Compound, Space group, System, Method, Remark, Result
HgLi2HF6, C2/m, "neutral vacant Li site (Va_Li), 30-atom host supercell", PBEsol, -, average DOS within approximately ±0.4 eV of the Fermi level 0.242 states/eV per atom
Al3NiHf2, R-3m, "neutral vacant Hf site (Va_Hf), 24-atom host supercell", vdW-DF3-opt2, -, average DOS within approximately ±0.4 eV of the Fermi level 0.714 states/eV per atom
BaMgZnGa2, I-4m2, -, MS1, -, average DOS within approximately ±0.4 eV of the Fermi level 0.468 states/eV per atom
Sn4Pt3La2Mg, C222, -, r²SCAN, -, average DOS within approximately ±0.4 eV of the Fermi level 0.371 states/eV per atom
Pd8Al2Sb, C2/m, -, HSE06, -, average DOS within approximately ±0.4 eV of the Fermi level 0.310 states/eV per atom
L10 AlTi, -, "Ru atom occupying a Ti lattice site (Ru_Ti), 1/16 substitution", optB88-vdW, -, average DOS within approximately ±0.4 eV of the Fermi level 0.870 states/eV per atom
Sc2Rh5B2Si, P4/mbm, "C substituting for B, 1 in 8", PBEsol, -, average DOS within approximately ±0.4 eV of the Fermi level 0.278 states/eV per atom
pentlandite-type Co8FeS8, -, "neutral vacant S site (Va_S) (5-fold site), 34-atom host supercell", r²SCAN, doubtful: the cell isn't fully relaxed, average DOS within approximately ±0.4 eV of the Fermi level 0.473 states/eV per atom; spin polarisation in the vicinity of the Fermi level -11.83 %; net spin magnetization integrated over the cell 5.454 μB; maximum local spin moment 1.538 μB
ordered Sr0.5Ca0.5Bi3, P4/mmm, "Ge atom occupying a Bi lattice site (Ge_Bi) (next to 8 Bi and 4 Sr), 1/24 substitution", TASK, doubtful, average DOS within approximately ±0.4 eV of the Fermi level 0.452 states/eV per atom
Cr4ZnGaS8, I-4m2, "neutral Zn-on-S antisite (next to 3 Cr and 1 Zn), 28-atom cell", HSE06, -, average DOS within approximately ±0.4 eV of the Fermi level 0.148 states/eV per atom; spin polarisation in the vicinity of the Fermi level 29.55 %; net spin magnetization integrated over the cell 26.52 μB; maximum local spin moment 3.404 μB
AuCu2Pt2Ba, Cccm, -, PBEsol, -, average DOS within approximately ±0.4 eV of the Fermi level 0.422 states/eV per atom; Hill shear modulus 43.93 GPa; Young's modulus (Voigt–Reuss–Hill average) 117.6 GPa; Γ-point frequency of the computational cell's topmost phonon branch 222.1 cm⁻¹; excess enthalpy over a mechanical mixture of P6/mmm BaPt2Au3 and P6/mmm BaPt2Cu3 -9.837 meV/atom; ν (Hill average) 0.339
Mo3Hf2Ge4, P21/c, -, HISS, -, average DOS within approximately ±0.4 eV of the Fermi level 0.466 states/eV per atom
V7Mo, R-3m, "Ta substituting for Mo, 1 in 4", r²SCAN, -, average DOS within approximately ±0.4 eV of the Fermi level 1.456 states/eV per atom
Ba3Sr2Pd, Immm, -, PBEsol, -, average DOS within approximately ±0.4 eV of the Fermi level 1.057 states/eV per atom; Hill shear modulus 7.62 GPa; Young's modulus (Voigt–Reuss–Hill average) 19.07 GPa; ν (Hill average) 0.250
Zr2VCN2, P3m1, "Fe substituting for V, 1 in 4", PBEsol, -, average DOS within approximately ±0.4 eV of the Fermi level 0.323 states/eV per atom; spin polarisation in the vicinity of the Fermi level -4.65 %; net spin magnetization integrated over the cell 3.173 μB; maximum local spin moment 1.899 μB
BiSnIn3, P-1, "Pb atom occupying a Sn lattice site (Pb_Sn), 1/6 substitution", r²SCAN, -, average DOS within approximately ±0.4 eV of the Fermi level 0.382 states/eV per atom